{"compound": "anti-CdCl2-type Cs2O", "space_group": "No. 166", "system": "+1.2% biaxial strain in the (0001) plane", "method": "r2SCAN+D3(BJ)", "lowest optical phonon at the zone centre (negative if imaginary) [cm⁻¹]": 53.56, "mean electronic relative permittivity": 4.028, "long-wavelength refractive index (mean over directions)": 2.007}
{"compound": "InAuP2", "space_group": "No. 115", "method": "PET-MAD-S 1.6 (machine-learned potential)", "remark": "doubtful: it relaxed to a cell whose proportions differ from the given one's by over 8%", "lowest optical phonon at the zone centre (negative if imaginary) [cm⁻¹]": 66.89}